Calculated properties

We ran DFT-HSE06 on CoIrPt$_{2}$Si$_{2}$ (space group P-4m2, #115) (remark: doubtful: it includes the strain energy of another functional's geometry) and found that its alloy formation enthalpy from the P4/nmm parent compounds CoPtSi and IrPtSi is -10.78 meV/atom.